DFT results

MgCd3S4 (P3m1, #156)
functional: r²SCAN
calculated direct band gap: 1.982 eV

CoCuAg8 (Cmmm, #65)
functional: GGA-PBEsol
remark: not the ground state
minimum optical phonon frequency ω_min at the Γ point (imaginary modes negative): 74.30 1/cm